Simulation summary

Formula	Space group	Case	Method	Remark	Result
amorphous mixed oxide of indium, gallium and zinc in the atomic proportions 2:1:2	-	Ga atom (with a share of the trapped electrons; neighbours O at 1.88, 1.97, 2.16 and 2.35 Å; nearest metal Zn at 2.65 Å; 1.62 Å from the defect) at an O vacancy (charge 0; the missing O was bonded to 1 In, 1 Ga and 1 Zn; nearest metals Ga at 1.6 Å, Zn at 1.6 Å, In at 2.0 Å, In at 3.5 Å and Ga at 3.6 Å)	HSE06 ΔSCF on r2SCAN geometries	not checked against measurements; a learned potential made the glass	core-level Ga 2p binding-energy shift (relative to its element's mean in the defect-free film) -0.40 eV
amorphous oxide of In and Ga in the atomic ratio 3:1	-	metal with a share of the trapped electrons at an O vacancy holding one H (charge -1; with two electrons trapped on metals)	HSE06 ΔSCF on r2SCAN geometries	not checked against measurements; a learned potential made the glass; without the cell's charged background, about 0.2 eV higher per unit of positive charge; most sites may ionize in a larger cell; most sites are probably less stable than at charge +1	core-level Ga 2p binding-energy shift (relative to its element's mean in the defect-free film, mean over 6 sites where that is Ga) -0.49 eV; core-level Ga 2p binding-energy shift (relative to its element's mean in the defect-free film, lowest of 6 sites where that is Ga) -0.81 eV; core-level Ga 2p binding-energy shift (relative to its element's mean in the defect-free film, highest of 6 sites where that is Ga) -0.12 eV
a-HfO2 on a-InGa3Zn2O8	-	Ga atom (bonded to 5 O at 1.85 to 2.21 Å; 6.8 Å into the amorphous InGa3Zn2O8 from the interface) in a stack	r2SCAN ΔSCF on HSE06 geometries	atoms' shifts narrowly missed their lab check; one small model of the interface	core-level Ga 2p binding-energy shift (relative to the mean line inside the amorphous InGa3Zn2O8) 0.33 eV
InGaZnO4	P2/m	vanadium (V, which isn't a vacancy) on Ga's site, Ga and Zn ordered in rows, charge +2, atom: Ga with 5 O at 1.87 to 2.09 Å, 3.3 Å from the defect	HSE06 ΔSCF on r2SCAN geometries	such values missed their lab check, which had only other elements	core-level Ga 2p binding-energy shift (relative to the perfect crystal) 0.82 eV
amorphous mixed oxide of indium, gallium and zinc in the atomic proportions 4:2:3	-	Ga atom (neighbours O at 1.82, 1.87 and 1.89 Å; H at 1.58 Å; nearest metal Zn at 3.20 Å; 1.58 Å from the defect) at an O vacancy holding one H (charge -1; as H on metal; the missing O was bonded to 1 In, 1 Ga and 2 Zn; nearest metals In at 1.4 Å, In at 2.1 Å, In at 2.1 Å, Zn at 3.0 Å and Ga at 3.4 Å)	r2SCAN ΔSCF	not checked against measurements; a learned potential made the glass; metals trap two of the electrons, and in HSE06 such forms are almost never as stable as charge +1; without the cell's charged background, about 0.2 eV higher per unit of positive charge	core-level Ga 2p binding-energy shift (relative to its element's mean in the defect-free film) 0.21 eV
a-Ga2O3	-	Ga atom (with a share of the trapped electrons; neighbours O at 1.84, 1.89 and 1.94 Å; nearest metal Ga at 2.46 Å; 1.8 Å from the defect) at an O vacancy holding one H (charge -1; as H on metal; the missing O was bonded to 3 Ga; nearest metals Ga at 1.3 Å, Ga at 1.8 Å, Ga at 2.5 Å, Ga at 3.0 Å and Ga at 3.1 Å)	r2SCAN ΔSCF	not checked against measurements; a learned potential made the glass; metals trap two of the electrons, and in HSE06 such forms are almost never as stable as charge +1; without the cell's charged background, about 0.2 eV higher per unit of positive charge	core-level Ga 2p binding-energy shift (relative to its element's mean in the defect-free film) -0.41 eV
amorphous Ga-Zn oxide (Ga:Zn = 1:1)	-	Ga atom (neighbours O at 1.84, 1.86, 1.89 and 1.97 Å; nearest metal Zn at 3.02 Å; 2.04 Å from the defect) at an O vacancy (charge +2; the missing O was bonded to 2 Ga and 1 Zn; nearest metals Ga at 1.9 Å, Ga at 2.0 Å, Zn at 2.2 Å, Zn at 3.1 Å and Ga at 3.2 Å)	HSE06 ΔSCF on r2SCAN geometries	not checked against measurements; a learned potential made the glass; without the cell's charged background, about 0.2 eV higher per unit of positive charge	core-level Ga 2p binding-energy shift (relative to its element's mean in the defect-free film) 0.85 eV
a-Al2O3 on a-InGa3Zn2O8	-	Ga atom (bonded to 4 O at 1.81 to 1.90 Å; 0.5 Å into the amorphous InGa3Zn2O8 from the interface) in a stack	r2SCAN ΔSCF on HSE06 geometries	atoms' shifts narrowly missed their lab check; one small model of the interface	core-level Ga 2p binding-energy shift (relative to the mean line inside the amorphous InGa3Zn2O8) 0.12 eV